Simulation summary

Crystal  Symmetry  Case  Theory  Quasiparticle residue Z_F at the Fermi surface in G₀W₀ starting from PBEsol  Band narrowing at E_F from PBEsol to G0W0 [%]  G0W0 occupied bandwidth (PBEsol starting point) [eV]
NaBaNb2O6  P4/mmm  start: PBEsol  G₀W₀@PBEsol  0.645  8  0.64
Bi4InSe7  P-3m1  start: PBEsol  G₀W₀@PBEsol  0.718  -19  6.49